formula, symmetry, theory, result
MgZr4Rh, P4/mmm, DFT-r2SCAN, bulk modulus 88 GPa
NaAg2GaF6, P2_1/c, DFT-r2SCAN, volume 12.9 Å³ per atom
Tl2SrNpSe4, P2/m, r²SCAN+rVV10, volume 30.5 Å³ per atom
Ba2ZnGa5, Cmcm, DFT-r2SCAN, unscreened plasma energy of free electrons 2.37 eV; least unscreened plasma energy over polarisations 1.60 eV; lowest plasmon 11.02 eV; sunlight absorbed by an opaque piece 46 %; daylight through a 10 nm film 21 %; width of hyperbolic range 0.00 eV
Ba2La2CoTe2O12, R-3, r²SCAN+U, mean Bader charge (Ba) 1.63 e; mean Bader charge (La) 2.20 e; mean Bader charge (Co) 1.44 e; mean Bader charge (Te) 3.39 e; mean Bader charge (O) -1.32 e
Rb3(CO3)F, R-3c, DFT-r2SCAN, hole mass (in the ab plane) 8.8 m_e; hole mass (along c) 28 m_e
HgBiAs, R3m, r²SCAN+rVV10, "electrons per atom (filled shells, As 4s) 1.8; band centre from the Fermi level (filled shells, As 4s) -10.86 eV; electrons per atom (filled shells, As 4p) 3.6; band centre from the Fermi level (filled shells, As 4p) -3.27 eV"
Hf2Co3Ni, R-3m, DFT-r2SCAN, site moments (Hf) -0.24 μB; site moments (Co) 1.48 μB; site moments (Ni) -0.08 μB
Bi4O4Se3, Amm2, r²SCAN shifted to the HSE06 gap with spin–orbit coupling, refractive index at 589 nm (along a) 5.37; refractive index at 589 nm (along b) 4.13; refractive index at 589 nm (along c) 3.71
Ba2La2Mn4O11, Cmmm, DFT-HSE06, calculated band gap 1.56 eV
Y2Ru2Ir3B4, Fmmm, DFT-r2SCAN, mean Bader charge (Y) 1.80 e; mean Bader charge (Ru) -0.23 e; mean Bader charge (Ir) -0.98 e; mean Bader charge (B) -0.05 e
Sr2NiCuAl4, Amm2, DFT-r2SCAN, reflectance (450 nm) 46 %; reflectance (550 nm) 43 %; reflectance (633 nm) 43 %; reflectance (650 nm) 44 %